Computed values

monoclinic Na$_{2}$AmS$_{3}$ (C2/m, #12) / r²SCAN / Am–S nearest-neighbor distance: 2.70 Å / Na–S nearest-neighbor distance: 2.81 Å
orthorhombic Na$_{3}$Ba$_{7}$Pt$_{2}$ (Cmmm, #65) / r²SCAN / Ba–Pt nearest-neighbor distance: 3.05 Å / first-neighbor distance r(Na–Na): 4.21 Å / Na–Ba nearest-neighbor distance: 4.30 Å